MgMnF4 (space group #15) by WC -> net spin moment 0.83 Bohr magnetons per atom